Simulation summary

W/o-ZrO₂/W stack in short circuit ((001)-oriented Pca2_1 film, (110)-oriented metal), 8 cation planes thick, bcc W strained to fit the film, abrupt single-domain model, polarization counted from cubic fluorite, with 1 O added for each outermost cation at its top interface, polarized away from the top interface, planes counted from the interface that the polarization points away from | r2SCAN+rVV10 (remark: not checked against measurements) | Bader charge averaged over the cations in cation plane 1: 2.67 e | Bader charge averaged over the cations in cation plane 2: 2.68 e | Bader charge averaged over the cations in cation plane 3: 2.68 e | Bader charge averaged over the cations in cation plane 4: 2.68 e | Bader charge averaged over the cations in cation plane 5: 2.68 e | Bader charge averaged over the cations in cation plane 6: 2.68 e
a shorted capacitor of polar (Pca21) HfO2 (001) between Pt(110) electrodes, 8 cation planes thick, fcc Pt strained to fit the film, abrupt single-domain model, polarization counted from cubic fluorite, polarized from bottom to top, with one O moved from the film's outermost layer into the electrode at the bottom interface, one per 79 Å², neutral cell, planes counted from the interface that the polarization points away from | r2SCAN+rVV10 (remark: not checked against measurements; the electrode is strained by up to 6.2%; an electrode reconstructed; the defect may be spread over several sites) | Bader charge averaged over the cations in cation plane 1: 2.56 e | Bader charge averaged over the cations in cation plane 2: 2.65 e | Bader charge averaged over the cations in cation plane 3: 2.65 e | Bader charge averaged over the cations in cation plane 4: 2.65 e | Bader charge averaged over the cations in cation plane 5: 2.66 e | Bader charge averaged over the cations in cation plane 6: 2.66 e
Ru/o-ZrO₂/Ru stack in short circuit ((111)-oriented Pca2_1 film, (0001)-oriented metal), 6 cation planes thick, hcp Ru strained to fit the film, abrupt single-domain model, polarization counted from cubic fluorite, with 1 O added for each outermost cation at its top interface, polarized toward the top interface, planes counted from the interface that the polarization points away from | r2SCAN+rVV10 (remark: not checked against measurements) | Bader charge averaged over the cations in cation plane 1: 2.58 e | Bader charge averaged over the cations in cation plane 2: 2.68 e | Bader charge averaged over the cations in cation plane 3: 2.68 e | Bader charge averaged over the cations in cation plane 4: 2.68 e | Bader charge averaged over the cations in cation plane 5: 2.68 e | Bader charge averaged over the cations in cation plane 6: 2.67 e
ferroelectric orthorhombic (Pca2_1) Hf₀.₅Zr₀.₅O₂(001) sandwiched between short-circuited Si-terminated CoSi₂(001) electrodes, 8 cation planes thick, ordered alloy, fluorite-type CoSi2 strained to fit the film, abrupt single-domain model, polarization counted from cubic fluorite, with 1 O added for each outermost cation at its top interface, polarized away from the top interface, planes counted from the interface that the polarization points away from | r2SCAN+rVV10 (remark: not checked against measurements; the electrode is strained by up to 5.1%) | Bader charge averaged over the cations in cation plane 1: 2.67 e | Bader charge averaged over the cations in cation plane 2: 2.67 e | Bader charge averaged over the cations in cation plane 3: 2.67 e | Bader charge averaged over the cations in cation plane 4: 2.67 e | Bader charge averaged over the cations in cation plane 5: 2.67 e | Bader charge averaged over the cations in cation plane 6: 2.67 e
a shorted capacitor of polar (Pca21) Hf0.5Zr0.5O2 (001) between Ti-ended TiN(111) electrodes, 8 cation planes thick, ordered alloy, rock-salt TiN strained to fit the film, abrupt single-domain model, polarization counted from cubic fluorite, polarized from bottom to top, with one added H atom between cation planes 1 and 2 from the bottom, one per 79 Å², neutral cell, planes counted from the interface that the polarization points away from | r2SCAN+rVV10 (remark: not checked against measurements; the defect may be spread over several sites; the film became distorted at an interface) | Bader charge averaged over the cations in cation plane 1: 2.24 e | Bader charge averaged over the cations in cation plane 2: 2.66 e | Bader charge averaged over the cations in cation plane 3: 2.67 e | Bader charge averaged over the cations in cation plane 4: 2.67 e | Bader charge averaged over the cations in cation plane 5: 2.67 e | Bader charge averaged over the cations in cation plane 6: 2.64 e
shorted capacitor of wurtzite Al0.67Sc0.33N (0001) on Pt(111) and under Ti(0001), 8 cation planes thick, ordered alloy with zigzag chains of the rarer cation, fcc Pt and hcp Ti strained to fit the film, single domain, polarized toward the top interface, planes counted from the interface that the polarization points away from | r2SCAN+rVV10 (remark: not checked against measurements; an electrode reconstructed; an interface reacted) | Bader charge averaged over the cations in cation plane 1: 2.23 e | Bader charge averaged over the cations in cation plane 2: 2.23 e | Bader charge averaged over the cations in cation plane 3: 2.23 e | Bader charge averaged over the cations in cation plane 4: 2.23 e | Bader charge averaged over the cations in cation plane 5: 2.23 e | Bader charge averaged over the cations in cation plane 6: 2.23 e
Ru/o-Hf₀.₅Zr₀.₅O₂/Ru stack in short circuit ((111)-oriented Pca2_1 film, (0001)-oriented metal), 6 cation planes thick, ordered alloy, hcp Ru strained to fit the film, single domain, polarization counted from cubic fluorite, with Ga in place of all the outermost cations and 1/2 O removed for each outermost cation at its top interface, polarized away from the top interface, planes counted from the interface that the polarization points away from | r2SCAN+rVV10 (remark: not checked against measurements) | Bader charge averaged over the cations in cation plane 1: 1.56 e | Bader charge averaged over the cations in cation plane 2: 2.67 e | Bader charge averaged over the cations in cation plane 3: 2.68 e | Bader charge averaged over the cations in cation plane 4: 2.68 e | Bader charge averaged over the cations in cation plane 5: 2.68 e | Bader charge averaged over the cations in cation plane 6: 2.53 e
shorted capacitor of tetragonal (P4mm) PbZr0.5Ti0.5O3 (001) between Ru(0001) electrodes, 11 cation planes thick, ending in (Zr,Ti)O2, ordered alloy, hcp Ru strained to fit the film, abrupt single-domain model, planes counted from the interface that the polarization points away from | r2SCAN+rVV10 (remark: not checked against measurements) | Bader charge averaged over the cations in cation plane 1: 2.34 e | Bader charge averaged over the cations in cation plane 2: 1.40 e | Bader charge averaged over the cations in cation plane 3: 2.46 e | Bader charge averaged over the cations in cation plane 4: 1.40 e | Bader charge averaged over the cations in cation plane 5: 2.46 e | Bader charge averaged over the cations in cation plane 6: 1.40 e
tetragonal BaTiO₃(001) thin film (space group P4mm) with platinum (001) top and bottom electrodes shorted together, 17 cation planes thick, ending in TiO2, fcc Pt strained to fit the film, abrupt single-domain model, with Hf in place of all the outermost cations at its top interface, polarized toward the top interface, planes counted from the interface that the polarization points away from | r2SCAN+rVV10 (remark: not checked against measurements) | Bader charge averaged over the cations in cation plane 1: 2.18 e | Bader charge averaged over the cations in cation plane 2: 1.57 e | Bader charge averaged over the cations in cation plane 3: 2.28 e | Bader charge averaged over the cations in cation plane 4: 1.56 e | Bader charge averaged over the cations in cation plane 5: 2.29 e | Bader charge averaged over the cations in cation plane 6: 1.56 e
a shorted capacitor of tetragonal (P4mm) PbTiO3 (001) on SrO-ended SrRuO3(001) and under Ag(001), 17 cation planes thick, ending in TiO2, cubic perovskite SrRuO3 and fcc Ag strained to fit the film, abrupt single-domain model, polarized away from the top interface, reached by spontaneous reversal from the opposite polarity, planes counted from the interface that the polarization points away from | r2SCAN+rVV10 (remark: not checked against measurements; the top electrode is strained by up to 5.0%) | Bader charge averaged over the cations in cation plane 1: 2.24 e | Bader charge averaged over the cations in cation plane 2: 1.44 e | Bader charge averaged over the cations in cation plane 3: 2.31 e | Bader charge averaged over the cations in cation plane 4: 1.43 e | Bader charge averaged over the cations in cation plane 5: 2.31 e | Bader charge averaged over the cations in cation plane 6: 1.43 e
a shorted capacitor of tetragonal (P4mm) PbZr0.5Ti0.5O3 (001) between Ir(001) electrodes, 17 cation planes thick, ending in PbO, ordered alloy, fcc Ir strained to fit the film, abrupt single-domain model, planes counted from the interface that the polarization points away from | r2SCAN+rVV10 (remark: not checked against measurements) | Bader charge averaged over the cations in cation plane 1: 1.38 e | Bader charge averaged over the cations in cation plane 2: 2.44 e | Bader charge averaged over the cations in cation plane 3: 1.40 e | Bader charge averaged over the cations in cation plane 4: 2.45 e | Bader charge averaged over the cations in cation plane 5: 1.40 e | Bader charge averaged over the cations in cation plane 6: 2.45 e